Calculated properties

HSE gives alpha-SrCr2O4 (011) (terminated by half a layer of O, with Sr beneath, from the bulk band edges) a conduction band minimum below the vacuum level of 0.98 eV.